An In atom (bonded to 5 O at 2.02 to 2.16 Å) in amorphous In2O3 (defect-free, quenched sample 3) was studied in r2SCAN (remark: such values missed their lab check, which had only other elements; a learned potential made the glass), where its C_Q(¹¹⁵In) equals -89 MHz and its asymmetry parameter η of the electric field gradient tensor equals 0.74.
An In atom (bonded to 6 O; to 4 O without the defect; 2.63 Å from the defect) at interstitial H (charge -1; as a hydroxyl; nearest metals Ga at 2.4 Å, In at 2.6 Å, In at 2.8 Å, Ga at 2.8 Å and In at 2.8 Å) in low-density amorphous InGaZnO4 (5.53 g/cm³) was studied in r2SCAN (remark: such values missed their lab check, which had only other elements; a learned potential made the glass; the structure isn't a minimum in HSE06; metals trap two of the electrons, and in HSE06 such forms are almost never as stable as charge +1; includes a lasting rearrangement of the glass), where its C_Q(¹¹⁵In) equals 174 MHz and its asymmetry parameter η of the electric field gradient tensor equals 0.64.
Within HSE06 on r2SCAN geometries, an In atom (bonded to 6 O; 2.61 Å from the defect) at interstitial H (charge +1; as a hydroxyl; nearest metals Zn at 2.2 Å, Ga at 2.4 Å, Zn at 2.4 Å, In at 2.6 Å and In at 2.8 Å) in In-Ga-Zn oxide (amorphous, 2:1:1 metal atomic ratio) (remark: such values missed their lab check, which had only other elements; a learned potential made the glass) is found to have a C_Q(¹¹⁵In) of 102 MHz.
Within r2SCAN, an In atom (bonded to 4 O; 3.55 Å from the defect) at interstitial H (charge -1; as H on metal; nearest metals In at 1.8 Å, In at 2.0 Å, In at 2.4 Å, In at 3.2 Å and In at 3.6 Å) in In-Ga-Zn oxide (amorphous, 4:1:1 metal atomic ratio) (remark: such values missed their lab check, which had only other elements; a learned potential made the glass; the structure isn't a minimum in HSE06; usually not the lowest form at this charge; includes a lasting rearrangement of the glass) is found to have a C_Q(¹¹⁵In) of -263 MHz and an asymmetry parameter η of the electric field gradient tensor of 0.74.
Within HSE06 on r2SCAN geometries, an In atom (bonded to 5 O; 3.65 Å from the defect) at an O vacancy (charge 0; the missing O was bonded to 3 In; nearest metals In at 1.8 Å, In at 2.3 Å, In at 2.3 Å, In at 3.1 Å and In at 3.6 Å) in In-Ga-Zn oxide (amorphous, 10:1:1 metal atomic ratio) (remark: such values missed their lab check, which had only other elements; a learned potential made the glass; it may ionize in a larger cell) is found to have a C_Q(¹¹⁵In) of -135 MHz.
Within LAK on r2SCAN geometries, an In atom (bonded to 4 O; to 5 O without the defect; 3.05 Å from the defect) at interstitial H (charge -1; as a hydroxyl; nearest metals Ga at 2.4 Å, In at 2.5 Å, Ga at 2.6 Å, In at 2.6 Å and In at 2.7 Å) in amorphous In-Ga oxide (In:Ga = 2:1) (remark: such values missed their lab check, which had only other elements; a learned potential made the glass; metals trap two of the electrons, and in HSE06 such forms are almost never as stable as charge +1) is found to have a C_Q(¹¹⁵In) of -180 MHz.